DFT results

| Compound | Symmetry | Theory | Bulk modulus [GPa] |
|---|---|---|---|
| CuLaSrSe3 | Pnma, #62 | r²SCAN+rVV10 | 61 |
| InY3As2Te2 | R3m, #160 | r2SCAN meta-GGA | 24 |
| NaNbN2 | Pna21 | r2SCAN meta-GGA | 68 |
| Hf2Te | C2/m | r²SCAN+rVV10 | 87 |
| ordered Mg0.2Cd0.8O | R-3m, #166 | r²SCAN+rVV10 | 155 |
| Mg3Ag2Li3Na4Te8 | P1, #1 | r2SCAN meta-GGA | 26 |
| Ag2BaSiSe4 | P3_121, #152 | r²SCAN+rVV10 | 43 |
| Ba2YIn2O3 | P4/nmm | r2SCAN meta-GGA | 57 |